DFT results

Ti$_2$PdNiZn$_2$In$_2$ in P-4m2, on the lattice of Zr2PdNiZn2In2 | PBEsol (remark: without LO-TO splitting) | highest-frequency Γ mode without LO–TO splitting: 215 cm^-1
LuAt$_3$ in Cmcm, on the lattice of LaAt3 | r2SCAN+D3(BJ) (remark: without LO-TO splitting) | highest-frequency Γ mode without LO–TO splitting: 115 cm^-1
ScZn5 in F-43m, on the lattice of ScCu5 | HSE06 (remark: without LO-TO splitting) | highest-frequency Γ mode without LO–TO splitting: 372 cm^-1
Ti$_6$Al$_3$C$_2$N in Cm | PBEsol (remark: without LO-TO splitting) | highest-frequency Γ mode without LO–TO splitting: 697 cm^-1
MnFe$_2$Si$_3$ in Cmmm, on the lattice of MnFe2Ge3 | PET-OMat-S (machine-learned potential) (remark: without LO-TO splitting) | highest-frequency Γ mode without LO–TO splitting: 359 cm^-1
MgZrRuRh in F-43m | PET-OMat-S (machine-learned potential) (remark: without LO-TO splitting) | highest-frequency Γ mode without LO–TO splitting: 295 cm^-1
ordered Ba$_{0.5}$Sr$_{0.5}$Ag$_2$GeSi in Amm2, +4.5% biaxial strain in the (001) plane | SevenNet-l3i5 (machine-learned potential) (remark: without LO-TO splitting) | highest-frequency Γ mode without LO–TO splitting: 323 cm^-1
thortveitite (scandium disilicate), +0.5% uniaxial strain along [001] | PBEsol (remark: without LO-TO splitting) | highest-frequency Γ mode without LO–TO splitting: 1127 cm^-1